Calculated properties

Crystal	Space group	Functional	Remark	net magnetization [Bohr magnetons per atom]
hexagonal B1 Mo3 N5	P6_3/mmc, hexagonal	r²SCAN	-	0.00
monoclinic Bi3 Gd1 O6	P2/c, monoclinic	r2SCAN+rVV10	-	0.00
orthorhombic La3 Ru1 Sn1	Pnma, orthorhombic	r²SCAN	-	0.00
triclinic Ca3 Ge2 La1 Mn2 O12	P-1, triclinic	r²SCAN	-	0.35
monoclinic Mg3 O5 Ru1	C2/c, monoclinic	r²SCAN	the magnetic order is undecided	0.22
trigonal Ag3 B3 Hf2	P-3m1, trigonal	r²SCAN	-	0.00
tetragonal Ge1 O6 Ti2	P4_2/mnm, tetragonal	HSE	-	0.00
tetragonal Co1 Fe3 N1	P4/mmm, tetragonal	r²SCAN	-	1.96
rhombohedral Ba1 Sn2	R-3m, rhombohedral	r²SCAN	-	0.00
SiB2O5	P3121	r2SCAN+rVV10	-	0.00
GaSiO2(BO3)	P1	r²SCAN	-	0.00
orthorhombic Pd8 Si1	Cmcm, orthorhombic	r²SCAN	-	0.00
Cr2V2O7	P-1	r2SCAN+U	-	0.73
rhombohedral Cu1 Fe1 O5 Rh2	R3m, rhombohedral	r2SCAN+U	-	0.00
orthorhombic Ge1 N4 Si2	Pnma, orthorhombic	r²SCAN	-	0.00
orthorhombic Ni1 S5 Zn3	Cmc2_1, orthorhombic	r2SCAN+rVV10	-	0.00